Calculated properties

tetragonal Cu2Sn4CdCaO8 (I4mm, tetragonal) by LDA → theoretical band gap 0.00 eV
rhombohedral BiLi6RbO6 (R-3m, rhombohedral), neutral oxygen vacancy, calculated in a cell of 28 atoms by PBE → mean outward shift of the defect site's first shell of neighbours 0.240 Å, largest shift of a host atom 0.412 Å
cubic SnRbCsBr6 (F-43m, cubic), (110) facet, d_slab = 7.9 Å by PBE+D3(BJ) → theoretical band gap 1.67 eV
hexagonal In2SeS (P63mc, hexagonal), two-dimensional structure, 1 ML by PBE+D3(BJ) (remark: doubtful) → electron affinity 4.36 eV